First-principles data

DD-r2SCANH run on Li3HoP2 (P-3m1) (remark: 4f levels left out) finished: smallest vertical gap relative to the band gap E_g, both from DD-r2SCANH = 1.02 eV
DD-r2SCANH with spin-orbit coupling run on AsIO₅ (Cc, No. 9) finished: smallest vertical gap relative to the band gap E_g, both from DD-r2SCANH = 0.05 eV
DD-r2SCANH with spin-orbit coupling run on chalcopyrite LiInS₂ finished: smallest vertical gap relative to the band gap E_g, both from DD-r2SCANH = 0.00 eV
DD-r2SCANH with spin-orbit coupling run on SrAs2O4 (C2/m) finished: smallest vertical gap relative to the band gap E_g, both from DD-r2SCANH = 0.15 eV